At the GFN1-xTB (tight binding) level, NbW3S7Se (space group Cm) (+1% uniaxial strain along [100]) shows a density of states within about 0.4 eV of the Fermi energy of 0.326 states/eV per atom, an elastic strain energy of 0.297 meV/atom and a longitudinal stress in uniaxial tension (+) or compression (−) of 0.555 GPa.